Calculated properties

VTiO4(010) (space group #11), thickness t = 9.2 Å / HSE06 / largest spin moment on one atom: 0.796 μB
Pd9Cr2Sb (space group #123) / HSE06 / density of states within about 0.4 eV of the Fermi level: 0.492 states/eV per atom / spin polarisation near the Fermi level: 11.63 % / largest spin moment on one atom: 3.560 μB
AlGaFe6 (space group #123) / MACE-MPA-0 (machine-learned potential) / elastic constant C44: 106.7 GPa / Poisson's ratio (Hill average): 0.363
Ir4Cr(001) (space group #87), thickness t = 9.4 Å / MACE-MPA-0 (machine-learned potential) / surface energy: 2.65 J/m²
AlSc3Y2N6 (space group #5), Ga-for-Sc substitution (site 2 of 3), sublattice concentration 1/9 / r²SCAN+SOC / substitution energy: 3.99 eV
LaYLu4N6 (space group C2) / r2SCAN / volume: 14.4 Å³ per atom
VMnRbBr6 (space group #149), neutral Br vacancy, 27-atom supercell / HSE06 / density of states within about 0.4 eV of the Fermi level: 0.129 states/eV per atom / spin polarisation near the Fermi level: 100 % / net spin moment of the cell: 22 μB / largest spin moment on one atom: 4.641 μB
TiSi, (010) film, about 8 Å thick, with Nb for the outermost Ti / LDA / calculated band gap: 0.00 eV
HfFe2F8 (space group #121) / SOGGA (remark: doubtful: it includes the strain energy of another functional's geometry) / energy of formation: -2.66 eV per atom
BiBaLi(11-20) (space group #194), thickness t = 9.9 Å / HSE06 / mean distance to the nearest neighbour: 3.015 Å / distance between the film's outermost nuclei: 7.528 Å / shortest distance between two atoms: 2.690 Å
3R-TaS2 (space group R3m) / r²SCAN+rVV10 / density of states within about 0.4 eV of the Fermi level: 0.617 states/eV per atom
AuCu3 (space group I4/mmm), (100) surface, 7.4 Å film / HSE06 (remark: doubtful) / work function: 4.38 eV
WB2 (space group R-3m) / r2SCAN / density of states within about 0.2 eV of the Fermi level: 0.287 states/eV per atom
TiSc3N4 (space group #65) / PBEsol / density of states within about 0.4 eV of the Fermi level: 0.187 states/eV per atom
WTa5C6 (space group #12), Ge-for-C substitution (next to 4 Ta and 2 W), sublattice concentration 1/18 / r2SCAN / lattice constant a: 10.55 Å / lattice constant b: 3.179 Å / lattice constant c: 9.015 Å / mean distance from the doped site to its 6 nearest neighbours: 2.467 Å / change in volume per atom: 3.605 %
NpAs(001) (space group #225), thickness t = 5.7 Å / r2SCAN / calculated band gap: 0.00 eV
betaII-FeLi2SiO4 / SOGGA11 / largest spin moment on one atom: 3.518 μB
BiInS2 (space group #8) / LDA / volume: 25.0 Å³ per atom
Mo2CSi (space group #187) / PET-MAD-S 1.6 (machine-learned potential) / elastic constant C44: 172.6 GPa / Poisson's ratio (Hill average): 0.270 / longitudinal speed of sound in a polycrystal: 7.510 km/s / transverse speed of sound in a polycrystal: 4.213 km/s / elastic Debye temperature: 602.5 K
ZnCaBaS3 (space group #63) / PBE0 / calculated widest gap near the Fermi level: 3.903 eV / calculated gap between filled and empty levels: 3.903 eV
GaHg2CsSe4(001) (space group #23), thickness t = 13.7 Å / r2SCAN / electron affinity: 3.87 eV
Al2Ta3C (space group #213), Cl-for-C substitution, sublattice concentration 1/4 / AM05 / substitution energy: 3.04 eV
eulytine (Bi4Si3O12), B-for-Si substitution, sublattice concentration 1/6 / r2SCAN / lattice constant a: 10.21 Å / mean distance from the doped site to its 4 nearest neighbours: 1.489 Å / change in volume per atom: -2.771 %
HgPd(001) (space group #198), thickness t = 10.4 Å / WC (remark: doubtful: it includes the strain energy of another functional's geometry) / surface energy: 1.27 J/m²
CoIr2Sc3 (space group #65) / r²SCAN+rVV10 / density of states within about 0.4 eV of the Fermi level: 0.273 states/eV per atom / spin polarisation near the Fermi level: 18.23 % / largest spin moment on one atom: 1.256 μB
VTiMnSe4 (space group #1), Mg-for-Ti substitution, sublattice concentration 1/4 / HSE06 / substitution energy: 1.10 eV
Ni7Mo6 (space group #166) / PET-OMat-S (machine-learned potential) / volume: 12.8 Å³ per atom
MnCo2Al (space group P4/mmm), neutral Co-on-Al antisite, 32-atom cell, from the pure elements / MACE-MPA-0 (machine-learned potential) / defect formation energy: 1.72 eV
stannite Cu2HgGeS4 (space group I-42m), Pd substituting for Cu, 1 in 8 / TM (remark: doubtful: it includes the strain energy of another functional's geometry) / substitution energy: 1.02 eV
Zr2PbBaO6 (space group #146) / HSE06 / hole mass (harmonic mean over directions): 1.176 m_e / energy of mixing from PbZrO3 and BaZrO3 in the R-3 structure: 7.948 meV/atom
Nb2Ta6CN3 (space group #10), neutral Ta on the Nb site, 24-site supercell, all Δμ = 0 relative to the elemental phases / PBEsol / defect formation energy: -0.05 eV
RbCo3O6 (space group C2/m), (010) surface, 16.8 Å film / PBEsol / work function: 5.46 eV